First-principles data

[PBE+U] Li8FeO5F [P63]: volume = 10 Å³/atom
[LDA] MoW [Cmmm]: volume = 15 Å³/atom
[SevenNet-0 (machine-learned potential)] InLaMgO4 [I4mm]: volume = 13 Å³/atom
[PET-OMAD-S+D3(BJ) (machine-learned potential)] AlGaNP [P3m1], (0001)-plane biaxial strain: -1%: volume = 14 Å³/atom
[MACE-MPA-0 (machine-learned potential)] 2H-SiGe: volume = 22 Å³/atom
[r²SCAN] SnMg2Se3 [P-3m1]: volume = 23 Å³/atom
[rev-vdW-DF2] VWSe2Te2 [P-6m2], spin polarisation off: volume = 22 Å³/atom
[LDA] cubic PbRbI3 [Pm-3m]: volume = 47 Å³/atom